First-principles data

When a 3-atom Nb cluster on bare β-Mo2N(001) (lowest form found, unreacted with the surface) is calculated with r2SCAN+rVV10 (remark: this method missed its lab check; rests on an intact structure that is metastable against reacting with the surface; the slab's magnetism may be an artefact), the energy per atom to break the cluster up completely into isolated adatoms on the surface is 0.52 eV, the ΔE for detaching one adatom to infinite separation on the surface is 0.89 eV, the E_f/atom, referenced to the bulk metal is 1.15 eV and the energy released per atom on forming the adsorbed cluster from free gas-phase atoms (positive if exothermic) is 5.61 eV.
When Se on O's site in bixbyite In2O3 (Ia-3) (charge +4, Se relaxed off the site, like an interstitial beside a vacancy, no free-carrier scattering, 1e20 defects/cm³) is calculated with PBEsol (partly with r2SCAN force constants) + T-matrix and Boltzmann transport (remark: the same calculation in r2SCAN missed its lab check on dopants that give free carriers; the defect's scattering is probably a little low), the κph at T = 200 K is 9.68 W/(m K), the κph at T = 400 K is 5.76 W/(m K) and the κph at T = 600 K is 4.35 W/(m K).